Simulation summary

Compound; Symmetry; System; Theory; Enthalpy of formation [eV/atom]
Ti2Ge3; Pmmn; no spin; DFT (r2SCAN); -0.48
OsFe₅SrO₁₁; No. 62; -; r2SCAN+U; -1.81
CuMgNiCoSe4; P21/m; -; r2SCAN+rVV10; -0.54
TaGaO₃; No. 160; -; DFT (r2SCAN); -2.30
Cu₂MnCr₂WSr₃; No. 164; without spin polarization; DFT (r2SCAN); 0.18
AgPd₄Ni₂; No. 139; -; DFT (r2SCAN); -0.01
Pt₃NiMo₂; No. 51; -; DFT (r2SCAN); -0.31
PtPd₄CoTiSc; No. 123; -; DFT (r2SCAN); -0.72
Pd₂CoZr; No. 57; -; DFT (r2SCAN); -0.55
CuGe₂Sb₂; No. 143; -; r2SCAN+rVV10; 0.05
CrTiF8; P-1; -; r2SCAN+U+rVV10; -3.08
TiZr₂O₆; No. 13; -; r2SCAN+rVV10; -3.67